{"compound": "nitrogen vacancy in a stack of a-Ta2O5 between two TiN(001) electrodes", "system": "in the electrode's outer plane at interface 1, at a site bonded to 1 Ta + 5 Ti, 8.6×10¹³ per cm²", "method": "DFT (r2SCAN)", "remark": "one site in one model", "shortest Ta-Ti distance across the vacancy [angstrom]": 2.87}